Q: What does Stillinger-Weber (force field) give for Cd4ZnS4Te [Imm2]?
A: The isotropic shear modulus μ (Hill approximation) is 30.24 GPa, the isotropic Young's modulus in the Voigt–Reuss–Hill (VRH) scheme is 78.16 GPa, the Hill-averaged Poisson ratio is 0.292, the longitudinal wave velocity of the polycrystalline aggregate is 4.513 km/s, the speed of sound (shear waves, polycrystal) is 2.444 km/s and the Debye temperature derived from elastic moduli is 276.6 K.

Q: What does rev-vdW-DF2 give for In4S3Se [P1]?
A: The formation energy is -0.57 eV per atom.

Q: What does optB88-vdW give for the Ir4Ru(110) surface [I4/m] (12.8-Å-thick slab)?
A: The WF is 5.18 eV.

Q: What does DFT-r2SCAN give for a neutral Sc-on-Mg antisite (site 2 of 2) in Mg3ScPt12 [P4/mmm] (32-atom cell)?
A: The electronic DOS in a window of about ±0.4 eV centered on the Fermi energy is 0.708 states/eV per atom.

Q: What does r²SCAN+rVV10 give for a neutral Cu interstitial defect in BaFeO8S2 [P-3] (relative to the pure elements, supercell of 36 atoms) (remark: doubtful: it includes the strain energy of another functional's geometry)?
A: The E_form is 3.00 eV.

Task: estimate the DFT-PBEsol result for BC3Ca4Ru4 [I4mm].
Answer: average volume per atom 18.8 Å³ per atom

Q: What does r²SCAN+D3(BJ) give for a neutral Hf monovacancy (next to 3 Se and 3 Te) in a sheet of HfSeTe (27-atom simulation cell)?
A: The theoretical width of the largest electronic gap close to E_F is 0.622 eV and the theoretical E_gap (HOMO-LUMO) is 0.000 eV.

Task: estimate the SOGGA result for Cd substituting for Tl (site 1 of 2) in I4STl6 [P4/mnc] (1 out of 24) (remark: doubtful: it includes the strain energy of another functional's geometry).
Answer: ΔE_sub 1.14 eV

Task: estimate the r²SCAN+D3(BJ)-ATM result for Ge3Mg5O12Zn [P1] (remark: doubtful: it includes the strain energy of another functional's geometry).
Answer: ΔE_mix vs. R-3 Zn2GeO4 and R-3 Mg2GeO4 -0.981 meV/atom

Q: What does vdW-DF2 give for the (10-10) surface of KFeMo2O8 [P-3m1] (9.8 Å film)?
A: The total magnetic moment per atom is 0.25 μ_B/atom.

Q: What does r²SCAN+rVV10 give for TiVO4 [Pca21]?
A: The highest spin moment of any atom is 0.828 μ_B.

Q: What does rev-vdW-DF2 give for a 2D slab of Ge3O8Sn5 [Pmm2] (2-layer) (remark: doubtful)?
A: The electron affinity is 3.89 eV.

Q: What does BEEF-vdW give for the (001) surface of Co8Cu [I4/mmm] (7.0 Å film)?
A: The total magnetic moment per atom is 1.53 μ_B/atom.

Q: What does HISS give for tetragonal N3Nb4?
A: The electronic DOS in a window of about ±0.4 eV centered on the Fermi energy is 0.262 states/eV per atom.

Q: What does WC give for EuIrPt [Imma] (remark: doubtful: it includes the strain energy of another functional's geometry)?
A: The ΔE_mix vs. Fd-3m EuPt2 and Fd-3m EuIr2 is 11.13 meV/atom.

Q: What does DFT-PBEsol give for CdHg5Mg4S2Se8 [Pm]?
A: The average volume per atom is 27.0 Å³ per atom.